Simulation summary

With r2SCAN, we obtain for tetragonal Pd₅In in P4/mmm, tetragonal a product of resistivity and electron mean free path along the c direction of 10.75 10⁻¹⁶ Ω m².
Calculations on monoclinic W₂TaMo₃ in P2/m, monoclinic with EAM (force field) yield an arithmetic mean of the Voigt and Reuss shear moduli of 122.9 GPa, a Young's modulus (Voigt–Reuss–Hill average) of 320.4 GPa, a νH of 0.303, a polycrystalline P-wave velocity of 5.500 km s⁻¹, a polycrystalline shear wave velocity of 2.924 km s⁻¹ and a Debye temperature (elastic) of 385.2 K.